{"formula": "C", "sg": "Fd-3m", "case": "-3% uniaxial strain along [001], other dimensions held", "xc": "DFT-PBE", "energy relative to the unstrained cell [meV/atom]": 17.87, "uniaxial stress, positive in tension [GPa]": -32.82}
{"formula": "tetragonal CrB", "case": "+2.25% shear strain between [110] and [001]", "xc": "DFT-r2SCAN", "density of states within about 0.2 eV of the Fermi level [states/eV per atom]": 0.499, "energy relative to the unstrained cell [meV/atom]": 3.127, "shear stress [GPa]": 5.420}
{"formula": "Cs3KAg2Sb2", "sg": "Pm", "case": "+3% biaxial strain in the (001) plane", "xc": "DFT-PBE", "lattice constant a [Å]": 7.139, "lattice constant b [Å]": 7.002, "lattice constant c [Å]": 7.192, "density [g/cm³]": 4.348, "mean distance to the nearest neighbour [Å]": 3.289, "shortest distance from Cs to its first shell of neighbours [Å]": 3.868}
{"formula": "TaMoS3Se", "sg": "P3m1", "xc": "DFT-PBEsol", "density of states within about 0.2 eV of the Fermi level [states/eV per atom]": 0.412}